Computed values

crystal  symmetry  case  method  average outward movement of the atoms coordinating the defect site [Å]  largest host-atom relaxation distance [Å]
trigonal Hf1 Se6 Sn2  P-3m1  neutral Se-site vacancy (VSe) (site 1 of 3), 36-atom cell  r2SCAN+D3(BJ)  0.077  0.077